First-principles data

formula & symmetry & case & method & eQV_zz/h (⁶⁷Zn) [MHz] & site spin magnetisation (Voronoi-cell integration) [electrons] \\
\hline
wurtzite ZnO & P63mc & N on O's site next to a vacancy of O, charge +2, spin 1/2, about Cs symmetry, nucleus: Zn with 3 O at 1.95 to 1.97 Å and 1 N at 2.06 Å, 2.06 Å from the atom with the most spin, mean of 2 alike & r2SCAN on HSE06 geometries & 15.9 & 0.050 \\